Crystal & Symmetry & System & Theory & Remark & Result & lab value \\
\hline
Sc$_{6}$Ni$_{2}$Si & #71 & species: H2, start: crystal & DFT-PBEsol & - & gravimetric H$_{2}$ uptake in the first step 0.16 % & - \\
AgInSiS$_{4}$ & #82 & - & DFT-HSE06 & - & average volume per atom 24.5 Å³/atom & - \\
RbTl$_{2}$GeS$_{3}$ (11$\bar{1}$) & #12 & - & r²SCAN+rVV10 & - & ionization potential (IP) 4.45 eV & - \\
LaMnSi$_{2}$ & #63 & - & DFT-r2SCAN & - & bulk elastic modulus 85 GPa & - \\
Y12Al3O5 & Ia-3d & - & DFT-r2SCAN & - & modulus of elasticity in shear 38.4 GPa; tensile modulus 98 GPa & - \\
NbVCl6 & P-31m & - & r²SCAN+U+rVV10, from the elastic constants & - & polycrystalline P-wave velocity V$_{P}$ 3.07 km/s; v$_{t}$ (polycrystal) 1.78 km/s; θ$_{D}$ from the elastic constants C$_{ij}$ 192 K & - \\
Tb$_{5}$AsS$_{5}$ & #12 & - & DFT-r2SCAN & - & bulk elastic modulus 79 GPa & - \\
Sc$_{2}$CuSi$_{2}$ (10$\bar{1}$) & #12 & - & DFT-r2SCAN & - & work function φ 3.72 eV & - \\
hexagonal GaP (11$\bar{2}$0) & - & - & DFT-r2SCAN & - & γ$_{surf}$ 0.80 J/m² & GaP (zinc-blende, F-43m): surface energy = 1.9 J/m² ((110) face) \\
Hf$_{6}$NiAl$_{2}$ (10$\bar{1}$0) & #189 & treated as non-magnetic & DFT-r2SCAN & - & γ$_{surf}$ 2.08 J/m² & - \\
Pd$_{2}$Se$_{3}$ & #166 & - & optB86b-vdW & - & ΔH$_{f}$ -0.28 eV atom⁻¹ & - \\
Ag$_{2}$SiS$_{3}$ & #14 & - & DFT-r2SCAN & without LO-TO splitting & ω$_{max}$(Γ) 592 cm^-1 & - \\